Computed values

Task: estimate the r2SCAN result for La2Pd4AgSi3 in P-4m2.
Answer: volume 19.0 Å³ per atom

Task: estimate the r2SCAN result for Sr2ScNbO6 in P21/c.
Answer: electron density of states mass 1.4 m_e, effective density of conduction states at 300 K 4e+19 per cm³, distance to the next conduction band 0.00 eV, hole mass 3.7 m_e, hole density of states mass 10 m_e and effective density of valence states at 300 K 7.9e+20 per cm³